Simulation summary

compound  space group  case  functional  remark  result
diamond cubic Si  Fd-3m  interstitial Co, charge +1, spin 1, about Td symmetry, nucleus: Si with 4 Si at 2.35 to 2.36 Å, 4.52 Å from the atom with the most spin, mean of 12 alike  DFT-HSE06  the isotropic part lacks core polarization  isotropic part of the ²⁹Si hyperfine tensor -3.63 MHz; A_dip(²⁹Si) (A∥ = A_iso + 2A_dip) -0.50 MHz
hexafluoroacetylacetone (enol) adsorbed on Mo(110), with half a layer of O in threefold hollows (2×1)  -  coverage 0.89 per nm², intact  rev-vdW-DF2  not checked against measurements; at best metastable, as a reacted form is lower in r2SCAN+rVV10  Ead (negative values indicate attraction to the surface) -1.12 eV